r2SCAN+rVV10 run on CsLiZnAl2Te5 (P2221), (010) surface finished: semilocal ionisation energy = 1.75 eV, semilocal electron affinity = 0.10 eV